{"formula": "tetragonal cadmium tin nitride (CdSnN2)", "sg": "I-42d, No. 122", "xc": "DFT-PBEsol", "mean atomic volume [Å^3/atom]": 15.4}
{"formula": "hexagonal intermetallic Y8Pd", "sg": "P-62m, No. 189", "xc": "DFT-HSE06", "remark": "doubtful: it includes the strain energy of another functional's geometry", "E_f [eV/atom]": -0.24}
{"formula": "tetragonal intermetallic AgPd2Zn", "sg": "P4/mmm, No. 123", "case": "initial space group P4/mmm", "xc": "DFT (LDA)", "compression modulus [GPa]": 179}
{"formula": "orthorhombic intermetallic Pt3Ni3Cd2", "sg": "Pmmm, No. 47", "case": "ferromagnetic order", "xc": "DFT-PBEsol", "density of states within about 0.2 eV of the Fermi energy [states/eV per atom]": 0.947, "spin polarization near the Fermi level [%]": -31.84, "maximum atom-resolved spin moment [Bohr magnetons]": 0.524}
{"formula": "tetragonal tantalum iridium phosphide (Ta4Ir5P5)", "sg": "I-4, No. 82", "xc": "MACE-MPA-0 (machine-learned potential)", "mean atomic volume [Å^3/atom]": 18.0}
{"formula": "monoclinic tin gallium telluride (SnGa4Te7)", "sg": "Pc, No. 7", "xc": "MACE-MPA-0+D3(BJ) (machine-learned potential)", "mean atomic volume [Å^3/atom]": 33.2}
{"formula": "orthorhombic scandium sesquitelluride (Sc2Te3)", "sg": "Fddd, No. 70", "case": "+1.2% shear, axes [100] and [001]", "xc": "GAM", "strain-induced change in total energy [meV/atom]": 0.264, "shear stress component [GPa]": 0.222}
{"formula": "TlC4O2F2", "sg": "P-1", "case": "-0.75% uniaxial strain along [010]", "xc": "DFT-PBEsol", "calculated min. direct gap [eV]": 3.062}
{"formula": "tetragonal cesium lithium osmium oxide (CsLiOsO4)", "sg": "I-4, No. 82", "xc": "MACE-MPA-0 (machine-learned potential)", "compression modulus [GPa]": 24}
{"formula": "triclinic C5H5NTe3", "sg": "P-1, No. 2", "xc": "PET-OMat-S+D3(BJ) (machine-learned potential)", "E_f [eV/atom]": 0.27}
{"formula": "monoclinic C8H18N2O4", "sg": "C2/m, No. 12", "case": "at a pressure of 1 GPa", "xc": "mTASK", "remark": "doubtful", "directionally averaged hole effective mass (harmonic mean) [m0]": 4.043}
{"formula": "orthorhombic ordered Cs3OCl0.5Br0.5", "sg": "Cmmm, No. 65", "xc": "MACE-MPA-0 (machine-learned potential)", "minimum optical phonon frequency ω_min at the Γ point (imaginary modes negative) [1/cm]": -45.82}